Simulation summary

PBEsol on HSE06 geometries gives a Ga dangling bond (backed by three N) with added Cl (charge +2; at the interface at the Ga face (0001) of GaN; nearest its centre are Cl at 1.2 Å, Ga at 1.2 Å and O at 2.1 Å) in a stack of Al2SiO5 on GaN(0001) (remark: atoms' shifts narrowly missed their lab check; one small model of the interface; includes a wider rearrangement of the stack; atoms move off their sites) a defect-induced initial-state Ga 2p core-level shift for one atom 3.3 Å from the defect center of 0.42 eV, a defect-induced initial-state O 1s core-level shift for one atom 3.3 Å from the defect center of 0.64 eV, a defect-induced initial-state Al 2p core-level shift for one atom 3.4 Å from the defect center of 0.44 eV, a defect-induced initial-state O 1s core-level shift for one atom 3.7 Å from the defect center of 0.74 eV, a defect-induced initial-state O 1s core-level shift for one atom 3.8 Å from the defect center of 1.56 eV and a defect-induced initial-state Al 2p core-level shift for one atom 3.9 Å from the defect center of 1.51 eV.